DFT results

Formula & Space group & Functional & Magnetic moment per atom [μ_B/atom] \\
\hline
AgAu3I4 & C2/m & r2SCAN+rVV10 & 0.00 \\